With Stillinger-Weber (force field), we obtain for ordered CdSe0.25S0.75 in No. 215 a Voigt–Reuss–Hill shear modulus of 38.66 GPa, a Hill-averaged Young's modulus of 95.21 GPa, a mixing energy relative to CdSe and CdS in the F-43m structure of 4.061 meV per atom, a polycrystalline Poisson's ratio ν (Hill average) of 0.232, a longitudinal sound speed in the polycrystalline material of 4.666 km s⁻¹ and a polycrystalline shear wave velocity of 2.758 km s⁻¹.
With LDA, we obtain for ordered BaI0.25Cl1.75 in No. 6 a Voigt–Reuss–Hill shear modulus of 15.26 GPa, a Hill-averaged Young's modulus of 40.67 GPa, a frequency of the highest optical mode at Γ in the computed cell of 212.7 1/cm, a mixing energy relative to BaCl2 and BaI2 in the Pnma structure of 1.935 meV per atom, a polycrystalline Poisson's ratio ν (Hill average) of 0.333 and a longitudinal sound speed in the polycrystalline material of 3.666 km s⁻¹.
Calculations on zinc-blende Si0.5Ge0.5 with r2SCAN yield a Voigt–Reuss–Hill shear modulus of 63.73 GPa, a Hill-averaged Young's modulus of 153.4 GPa, an elastic stiffness coefficient c11 of 150.3 GPa, an elastic stiffness coefficient c12 of 54.15 GPa, an elastic stiffness coefficient c44 of 76.97 GPa and a polycrystalline Poisson's ratio ν (Hill average) of 0.203.
Calculations on InGa3S6 in R3 with PBE yield a Voigt–Reuss–Hill shear modulus of 23.15 GPa, a Hill-averaged Young's modulus of 63.17 GPa, a frequency of the highest optical mode at Γ in the computed cell of 338.8 1/cm, a mixing energy relative to In2S3 and Ga2S3 in the R-3c structure of 11.22 meV per atom, a polycrystalline Poisson's ratio ν (Hill average) of 0.365 and a longitudinal sound speed in the polycrystalline material of 5.002 km s⁻¹.
With PET-MAD-S 1.6 (machine-learned potential), we obtain for TiV2MoSi8 in No. 25 a Voigt–Reuss–Hill shear modulus of 78.34 GPa, a Hill-averaged Young's modulus of 200.4 GPa and a frequency of the highest optical mode at Γ in the computed cell of 474.7 1/cm.
With PET-MAD-S 1.6 (machine-learned potential), we obtain for PtAuSn8 in No. 21 a Voigt–Reuss–Hill shear modulus of 22.03 GPa, a Hill-averaged Young's modulus of 58.19 GPa, a polycrystalline Poisson's ratio ν (Hill average) of 0.321, a longitudinal sound speed in the polycrystalline material of 3.049 km s⁻¹, a polycrystalline shear wave velocity of 1.567 km s⁻¹ and a Debye temperature derived from elastic moduli of 179.1 K.
Calculations on ordered Sc0.8Al0.2N in No. 12 with SevenNet-0+D3(BJ) (machine-learned potential) yield a Voigt–Reuss–Hill shear modulus of 118.0 GPa, a Hill-averaged Young's modulus of 302.4 GPa, a polycrystalline Poisson's ratio ν (Hill average) of 0.281, a longitudinal sound speed in the polycrystalline material of 9.457 km s⁻¹, a polycrystalline shear wave velocity of 5.220 km s⁻¹ and a Debye temperature derived from elastic moduli of 788.0 K.
Calculations on ordered In0.5Al0.5As0.5Sb0.5 in No. 6 with r2SCAN yield a Voigt–Reuss–Hill shear modulus of 30.22 GPa, a Hill-averaged Young's modulus of 76.83 GPa, a polycrystalline Poisson's ratio ν (Hill average) of 0.271, an empirically estimated Vickers hardness of 4.563 GPa, a longitudinal sound speed in the polycrystalline material of 4.441 km s⁻¹ and a polycrystalline shear wave velocity of 2.488 km s⁻¹.
Calculations on zinc-blende Sn0.5Ge0.5 with GFN1-xTB (tight binding) yield a Voigt–Reuss–Hill shear modulus of 22.42 GPa, a Hill-averaged Young's modulus of 60.33 GPa, an elastic stiffness coefficient c11 of 86.25 GPa, an elastic stiffness coefficient c12 of 54.39 GPa, an elastic stiffness coefficient c44 of 28.19 GPa and a polycrystalline Poisson's ratio ν (Hill average) of 0.345.
Calculations on As4P3Br3 in No. 8 with PET-MAD-S 1.6+D3(BJ) (machine-learned potential) yield a Voigt–Reuss–Hill shear modulus of 10.01 GPa and a Hill-averaged Young's modulus of 25.72 GPa.
Calculations on ZrHf5C5N in No. 8 with PET-MAD-S 1.6 (machine-learned potential) yield a Voigt–Reuss–Hill shear modulus of 170.5 GPa, a Hill-averaged Young's modulus of 406.5 GPa, a frequency of the highest optical mode at Γ in the computed cell of 672.1 1/cm, a mixing energy relative to ZrHf5N6 and ZrHf5C6 in the C2/m structure of -47.77 meV per atom, a polycrystalline Poisson's ratio ν (Hill average) of 0.192 and a longitudinal sound speed in the polycrystalline material of 6.172 km s⁻¹.
With PBE, we obtain for ordered Ga0.5Al0.5As0.5Sb0.5 in No. 156 a Voigt–Reuss–Hill shear modulus of 33.24 GPa, a Hill-averaged Young's modulus of 83.12 GPa, an elastic stiffness coefficient c11 of 105.2 GPa, an elastic stiffness coefficient c12 of 35.72 GPa and an elastic stiffness coefficient c13 of 24.39 GPa.
Calculations on MgCdHgTe3 in No. 44 with PET-OMAD-S (machine-learned potential) yield a Voigt–Reuss–Hill shear modulus of 10.16 GPa, a Hill-averaged Young's modulus of 27.96 GPa, a polycrystalline Poisson's ratio ν (Hill average) of 0.376, a longitudinal sound speed in the polycrystalline material of 2.953 km s⁻¹, a polycrystalline shear wave velocity of 1.318 km s⁻¹ and a Debye temperature derived from elastic moduli of 136.6 K.
Calculations on TiCuAl4 in Amm2 with EAM (force field) yield a Voigt–Reuss–Hill shear modulus of 33.49 GPa and a Hill-averaged Young's modulus of 87.95 GPa.
With MACE-MPA-0 (machine-learned potential), we obtain for Al3As2PO12 in No. 5 a Voigt–Reuss–Hill shear modulus of 27.99 GPa, a Hill-averaged Young's modulus of 62.35 GPa, a frequency of the highest optical mode at Γ in the computed cell of 1147 1/cm, a mixing energy relative to AlAsO4 and AlPO4 in the P3121 structure of -0.028 meV per atom, a polycrystalline Poisson's ratio ν (Hill average) of 0.114 and a longitudinal sound speed in the polycrystalline material of 4.721 km s⁻¹.
Calculations on YLaGe2O7 in No. 5 with PBEsol yield a Voigt–Reuss–Hill shear modulus of 33.31 GPa, a Hill-averaged Young's modulus of 90.95 GPa and a frequency of the highest optical mode at Γ in the computed cell of 834.8 1/cm.
With PBEsol, we obtain for In3PAsSb in No. 8 a Voigt–Reuss–Hill shear modulus of 25.71 GPa, a Hill-averaged Young's modulus of 66.49 GPa, a polycrystalline Poisson's ratio ν (Hill average) of 0.293, an empirically estimated Vickers hardness of 3.882 GPa, a longitudinal sound speed in the polycrystalline material of 4.027 km s⁻¹ and a polycrystalline shear wave velocity of 2.178 km s⁻¹.
Calculations on Na5Cl3Br2 in C2/m with MACE-MPA-0+D3(BJ) (machine-learned potential) yield a Voigt–Reuss–Hill shear modulus of 15.12 GPa and a Hill-averaged Young's modulus of 37.27 GPa.
Calculations on Mg2Br3Cl in Cm with PBE+D3(BJ) yield a Voigt–Reuss–Hill shear modulus of 11.56 GPa, a Hill-averaged Young's modulus of 29.18 GPa, a frequency of the highest optical mode at Γ in the computed cell of 316.4 1/cm, a mixing energy relative to MgBr2 and MgCl2 in the P-3m1 structure of 5.784 meV per atom and a polycrystalline Poisson's ratio ν (Hill average) of 0.262.
Calculations on SnPtS2Se2 in No. 44 with PET-MAD-S 1.6 (machine-learned potential) yield a Voigt–Reuss–Hill shear modulus of 26.06 GPa, a Hill-averaged Young's modulus of 65.36 GPa and a polycrystalline Poisson's ratio ν (Hill average) of 0.254.
Calculations on Ta2MoWO11 in No. 160 with PBE+D3(BJ) yield a Voigt–Reuss–Hill shear modulus of 27.33 GPa, a Hill-averaged Young's modulus of 69.46 GPa, a frequency of the highest optical mode at Γ in the computed cell of 1038 1/cm, a mixing energy relative to Ta2Mo2O11 and Ta2W2O11 in the R-3m structure of 0.201 meV per atom and a polycrystalline Poisson's ratio ν (Hill average) of 0.271.
With PET-MAD-S 1.6 (machine-learned potential), we obtain for ordered AlP0.5As0.5 in No. 6 a Voigt–Reuss–Hill shear modulus of 43.59 GPa, a Hill-averaged Young's modulus of 109.0 GPa, a polycrystalline Poisson's ratio ν (Hill average) of 0.251 and an empirically estimated Vickers hardness of 6.581 GPa.
Calculations on MgCoTi2O6 in R3 with PET-OMat-S (machine-learned potential) yield a Voigt–Reuss–Hill shear modulus of 73.04 GPa, a Hill-averaged Young's modulus of 190.8 GPa, a frequency of the highest optical mode at Γ in the computed cell of 679.1 1/cm, a mixing energy relative to CoTiO3 and MgTiO3 in the R-3 structure of 0.296 meV per atom, a polycrystalline Poisson's ratio ν (Hill average) of 0.306 and a longitudinal sound speed in the polycrystalline material of 7.776 km s⁻¹.
Calculations on MgPb4SnS6 in No. 10 with SevenNet-l3i5 (machine-learned potential) yield a Voigt–Reuss–Hill shear modulus of 25.14 GPa, a Hill-averaged Young's modulus of 65.46 GPa, a polycrystalline Poisson's ratio ν (Hill average) of 0.302, a longitudinal sound speed in the polycrystalline material of 3.726 km s⁻¹, a polycrystalline shear wave velocity of 1.984 km s⁻¹ and a Debye temperature derived from elastic moduli of 225.0 K.